compound	theory	polycrystalline longitudinal elastic wave velocity v_l [km/s]	aggregate shear-wave velocity V_S [km/s]	Debye characteristic temperature from elastic data [K]
zinc-blende SiGe	GGA-PBE	6.265	3.854	451.1